[Boltzmann equation in the hybrid HSE06] trigonal ScYO2Se (space group P3m1), temperature: 300: average lattice thermal conductivity at 300 K (HSE06) = 6.5 W/mK, HSE06 Boltzmann-transport lattice thermal conductivity κ_l along the poorest-conducting direction at 300 K = 6.43 W/mK, max-to-min anisotropy ratio of the phonon thermal conductivity at 300 K from HSE06 BTE calculations = 1.04, mode-averaged relative phonon linewidth ⟨Γ/ω⟩ (HSE06 + BTE, 300 K) = 2.75 %, wave-like tunneling fraction of κ_L at 300 K from the Boltzmann transport equation with HSE06 = 2.98 %